First-principles data

orthorhombic Ge2LaRh5 [#71] | DFT (r2SCAN) (remark: metallic, and in good metals electrons carry most of the heat) | ratio of bulk modulus to shear modulus: 2.97 | v_l: 5.00 km s⁻¹ | shear wave velocity: 2.41 km s⁻¹ | mean sound velocity v_m: 2.71 km s⁻¹ | Debye temperature: 315 K | amorphous limit of the lattice thermal conductivity: 0.83 W/(m K)
trigonal ordered Ba0.75Sr0.25Zn2 [#156] | DFT (r2SCAN) (remark: metallic, and in good metals electrons carry most of the heat) | ratio of bulk modulus to shear modulus: 1.82 | v_l: 3.17 km s⁻¹ | shear wave velocity: 1.79 km s⁻¹ | mean sound velocity v_m: 1.99 km s⁻¹ | Debye temperature: 204 K | amorphous limit of the lattice thermal conductivity: 0.45 W/(m K)
YSc3Fe [Pm-3m] | DFT (r2SCAN) (remark: metallic, and in good metals electrons carry most of the heat) | ratio of bulk modulus to shear modulus: 1.92 | v_l: 4.88 km s⁻¹ | shear wave velocity: 2.70 km s⁻¹ | mean sound velocity v_m: 3.01 km s⁻¹ | Debye temperature: 310 K | amorphous limit of the lattice thermal conductivity: 0.69 W/(m K)
rhombohedral GaIn2O6V [#146] | r2SCAN+U | ratio of bulk modulus to shear modulus: 2.96 | v_l: 6.46 km s⁻¹ | shear wave velocity: 3.12 km s⁻¹ | mean sound velocity v_m: 3.50 km s⁻¹ | Debye temperature: 467 K | amorphous limit of the lattice thermal conductivity: 1.4 W/(m K)
tetragonal Mo4Ta3Ti [#123] | DFT (r2SCAN) (remark: metallic, and in good metals electrons carry most of the heat) | ratio of bulk modulus to shear modulus: 4.16 | v_l: 4.88 km s⁻¹ | shear wave velocity: 2.08 km s⁻¹ | mean sound velocity v_m: 2.35 km s⁻¹ | Debye temperature: 276 K | amorphous limit of the lattice thermal conductivity: 0.78 W/(m K)
YO(NO3) [Pcca] | r2SCAN+rVV10 | ratio of bulk modulus to shear modulus: 1.55 | v_l: 5.47 km s⁻¹ | shear wave velocity: 3.22 km s⁻¹ | mean sound velocity v_m: 3.57 km s⁻¹ | Debye temperature: 473 K | amorphous limit of the lattice thermal conductivity: 1.3 W/(m K)
rhombohedral GdKTe2 [#166] | r2SCAN+rVV10 | ratio of bulk modulus to shear modulus: 1.59 | v_l: 3.30 km s⁻¹ | shear wave velocity: 1.93 km s⁻¹ | mean sound velocity v_m: 2.14 km s⁻¹ | Debye temperature: 194 K | amorphous limit of the lattice thermal conductivity: 0.37 W/(m K)
triclinic C10H11NO4 [#2] | r2SCAN+rVV10 | ratio of bulk modulus to shear modulus: 2.20 | v_l: 4.15 km s⁻¹ | shear wave velocity: 2.21 km s⁻¹ | mean sound velocity v_m: 2.47 km s⁻¹ | Debye temperature: 356 K | amorphous limit of the lattice thermal conductivity: 1.1 W/(m K)
Y2Sc2Si2C [I4/mmm] | DFT (r2SCAN) (remark: metallic, and in good metals electrons carry most of the heat) | ratio of bulk modulus to shear modulus: 1.32 | v_l: 6.95 km s⁻¹ | shear wave velocity: 4.27 km s⁻¹ | mean sound velocity v_m: 4.71 km s⁻¹ | Debye temperature: 512 K | amorphous limit of the lattice thermal conductivity: 1.1 W/(m K)
tetragonal Pr5Sn3 [#140] | DFT (r2SCAN) (remark: metallic, and in good metals electrons carry most of the heat) | ratio of bulk modulus to shear modulus: 2.40 | v_l: 3.41 km s⁻¹ | shear wave velocity: 1.77 km s⁻¹ | mean sound velocity v_m: 1.98 km s⁻¹ | Debye temperature: 186 K | amorphous limit of the lattice thermal conductivity: 0.38 W/(m K)
tetragonal TiZn3Zr2 [#123] | DFT (r2SCAN) (remark: metallic, and in good metals electrons carry most of the heat) | ratio of bulk modulus to shear modulus: 2.15 | v_l: 5.28 km s⁻¹ | shear wave velocity: 2.83 km s⁻¹ | mean sound velocity v_m: 3.16 km s⁻¹ | Debye temperature: 364 K | amorphous limit of the lattice thermal conductivity: 0.91 W/(m K)
MgCuZn11 [C2/m] | DFT (r2SCAN) (remark: metallic, and in good metals electrons carry most of the heat) | ratio of bulk modulus to shear modulus: 5.08 | v_l: 3.99 km s⁻¹ | shear wave velocity: 1.57 km s⁻¹ | mean sound velocity v_m: 1.78 km s⁻¹ | Debye temperature: 217 K | amorphous limit of the lattice thermal conductivity: 0.66 W/(m K)